Simulation summary

Calculations on a B–Si defect pair (B_Si–Si_Hf) in zircon-type HfSiO4 (charge state -2, Cs symmetry) with r²SCAN yield a mean distance from B to 2 O neighbours (for the defect's B) of 1.457 Å and a net spin moment of 1 μB.